crystal	system	method	remark	result
oxygen vacancy in amorphous In–Ga–Zn–O (In:Ga:Zn = 4:1:1)	174-atom model no. 3	HISS + transition-state theory with r²SCAN prefactors	a learned potential made the glass; not checked against measurements	effective activation energy of defect diffusion, charge state +2, 100 to 400 °C 1.37 eV; log10 of the diffusion prefactor in cm²/s (charge +2, 100 to 400 °C) 0.3
hydrogen interstitial (H_i) in amorphous In-Ge oxide with In:Ge = 5:1	155-atom model no. 5	HSE06 (relaxed in HSE06) + transition-state theory with r²SCAN prefactors	a learned potential made the glass; the activation energy is too high, to judge by measurements on In-Ga-Zn oxides	effective activation energy of defect diffusion, charge state +1, 100 to 400 °C 1.15 eV; log10 of the diffusion prefactor in cm²/s (charge +1, 100 to 400 °C) -2.2
hydrogen interstitial (H_i) in amorphous In-Sn oxide with In:Sn = 5:1	155-atom model no. 1	HSE06 (relaxed in HSE06) + transition-state theory with r²SCAN prefactors	a learned potential made the glass; the activation energy is too high, to judge by measurements on In-Ga-Zn oxides	effective activation energy of defect diffusion, charge state +1, 100 to 400 °C 1.27 eV; log10 of the diffusion prefactor in cm²/s (charge +1, 100 to 400 °C) -2.2